Calculated properties

Q: What does PET-MAD-S 1.6 (machine-learned potential) give for fcc Sn?
A: The energy referenced to the white-tin (A5) structure is 107.9 meV atom⁻¹.